Computed values

## trigonal Mg₂SnZn₃S₃Se₃ (space group P31m)
r2SCAN results
remark: doubtful: it includes the strain energy of another functional's geometry
ΔE_mix vs. P3m1 MgZnSSe and P3m1 SnZnSSe: 65.38 meV atom⁻¹